First-principles data

interstitial H in amorphous In-Ga-Zn oxide (In:Ga:Zn = 2:1:1), 171-atom sample no. 6 by DD-PBE0 (remark: a learned potential made the glass; not checked against measurements) => transition level below conduction band (+1/-1, between each charge's most stable site, counting only the hydride at -1) -0.77 eV, transition level below conduction band (+1/-1, between each charge's most stable site) -0.66 eV
Al at the Ir(111)/TaN(0001) coincidence interface with Ta-terminated WC-type TaN, solute coverage 1 atom per 1.02 nm², 16:13 coincidence cell, 13.9° rotation, TaN strained 2.7% and 2.7% by r2SCAN meta-GGA (remark: this method missed its lab check; an idealized interface, with no sites tried inside the TaN; the host has moments that may be an artifact; the conductor would break within itself first) => Rice-Wang change in the work of separation per solute atom (negative if embrittling) (solute on the TaN fracture surface) 1.08 eV, change in the work of separation per area (solute on the TaN fracture surface) 0.17 J/m²
Al4NiY (Cmcm, no. 63), structure optimized with r2SCAN, axes chosen so that b > c > a by LAK => mean Fermi velocity 6.63 ×10⁵ m/s
TiO2 in the rutile structure with Al on 2 of the Ti sites and 1 O site left vacant in 16 formula units, (110) film, biaxial strain ε = +1%, minimum-energy configuration among those sampled, Cm space group by r2SCAN+rVV10 (remark: not checked against measurements; the rutile cell can't hold a distortion that may lower it; for one orientation of the dopants) => share of O in the valence band edge 0.98, share of Ti in the conduction band edge 0.95, share of O in the conduction band edge 0.05
Cl-substituted Σ5 (310)[001] STGB (Al site) of CsCl-type NiAl, 1.29 solute atoms per nm² by PBEsol + Landauer transport (remark: the same calculation in r2SCAN missed its lab check on pure metals' clean boundaries; may not be converged) => specific resistance added to the clean boundary's 0.181 fΩ m², specific resistance 0.737 fΩ m², mean electron reflection probability 42.6 %, Landauer conductance per area 0.5777 ×10¹⁵ S/m²
nitrogen substituting for oxygen in amorphous indium gallium zinc oxide (In:Ga:Zn = 1:3:2), first shell of the O site before the defect is introduced: Ga at 1.82 Å, Zn at 1.99, 2.00 and 2.02 Å by DD-PBE0 (remark: a learned potential made the glass; not checked against measurements, and a related check on crystals missed; one site in one model) => reaction energy of filling the O vacancy (negative if favourable) (from ½N2, charge 0 when empty and -1 when filled, Fermi level at the conduction band minimum) -0.54 eV, reaction energy of filling the O vacancy (negative if favourable) (from ½N2, charge +2 when empty and -1 when filled, Fermi level at the conduction band minimum) -1.87 eV
4H-silicon carbide (P63mc, no. 186), silicon-on-carbon antisite defect complexed with a vanadium-on-silicon substitution, 4H polytype, charge +2, Cs symmetry, local vibrational mode: the 3rd highest of 5, mostly of atoms other than the defect's Si, in a phonon gap by r2SCAN meta-GGA => share of the mode's kinetic energy (on a C 1.92 Å from the defect's Si, the higher in share of 2 such) 0.21, share of the mode's kinetic energy (on a nearby C, the higher in share of 2 such) 0.19, share of the mode's kinetic energy (on a C 1.92 Å from the defect's Si, the lower in share of 2 such) 0.15, share of the mode's kinetic energy (on a nearby C, the lower in share of 2 such) 0.11
dried amorphous SiO2, with strained, exposed Si and 1.4 free OH per nm², C atom (bonded to N and 2 C; C-N 1.38 Å, C-C 1.40 Å) of intact adsorbed benzotriazole, coverage 0.69 per nm² by PBEsol ΔSCF on r2SCAN+rVV10 geometries (remark: not checked against measurements; one small patch, and a learned potential made the glass; the surface is metastable, as it has a lower form) => core-level C 1s binding-energy shift (relative to C bonded to N and 2 C in gaseous benzotriazole, 1.38, 1.40 and 1.41 Å from its heavy neighbours) 1.44 eV
(0001) slab in vacuum with 6 cation layers cleaved from bulk wurtzite AlN (space group P6_3mc), 2×2 cell (33 Å²), adsorbed ion pairs at 4 per cell, F⁻ on the positive face, H⁺ on the negative face by r2SCAN+rVV10 (remark: not checked against measurements; unsure, as the film's gap is nearly or fully closed in r2SCAN+rVV10; rough) => energy of a triplet state above the singlet 1.8 eV
B-Lu co-doped wurtzite AlN with 8.33% B and 8.33% Lu on the cation sites, stress-free, one Al40B4Lu4N48 SQS, most favourable unconstrained ferroelectric reversal path identified in a cell of 48 f.u. by HSE06 on r2SCAN+rVV10 geometries (remark: not checked against measurements) => switching barrier 73.2 meV per formula unit
gas-phase reaction ZrCl3(OiPr) → ZrCl3 + OiPr by CCSD(T)//PBE0-D3(BJ) (remark: not checked against measurements) => bond dissociation enthalpy at 298 K 504.2 kJ/mol
gas-phase dissociative ionization e⁻ + Al(EtCp)Me → Al(EtCp)⁺ + CH3 + 2 e⁻ by r2SCAN-D4//ωB97X-D3(BJ) (remark: not checked against measurements) => thermochemical threshold energy at 0 K 8.30 eV